Simulation summary

With PBEsol, we obtain for randomly placed Ta atoms on Al sites in CuAl2 (space group I4/mcm) (11.9 per 100 lattice sites, or 18% of the Al sites) a shortest Ta–Ta distance of 2.60 Å, a shortest Ta–Cu distance of 2.56 Å, a shortest Ta–Al distance of 2.61 Å, a shortest Cu–Cu distance of 2.34 Å, a shortest Cu–Al distance of 2.37 Å and a shortest Al–Al distance of 2.57 Å.